- CaRu2BGe2 (P4/mmm): PBEsol phonon-limited resistivity at 300 K 40.3 μΩ cm
- intermetallic Cu5AuIn2 (#139): PET-OMAD-S (machine-learned potential) elastic constant C44 56.11 GPa, Poisson's ratio (Hill average) 0.357, longitudinal speed of sound in a polycrystal 3.984 km/s, transverse speed of sound in a polycrystal 1.878 km/s, elastic Debye temperature 258.6 K
- MgB (magnesium boride) (#166): vdW-DF-cx density of states within about 0.2 eV of the Fermi level 0.227 states/eV per atom, mean Fermi velocity 7.050 10⁵ m/s
- SrAgO2 (C2/m), +2.4% uniaxial strain along [001]: r2SCAN+D3(BJ) (remark: doubtful) mean electronic relative permittivity 9.305, long-wavelength refractive index (mean over directions) 3.050